N on O's site next to Na on Mg's site in MgO (Fm-3m) (charge -1, spin 1/2, about C4v symmetry, nucleus: Na with 5 O at 2.19 to 2.22 Å and 1 N at 2.21 Å, part of the defect, 2.21 Å from the atom with the most spin) was studied in r2SCAN on HSE06 geometries (remark: the isotropic part lacks core polarization), where its ²³Na isotropic hyperfine coupling constant equals 26.3 MHz and its anisotropic ²³Na hyperfine constant b (A∥ = a + 2b) equals 10.8 MHz.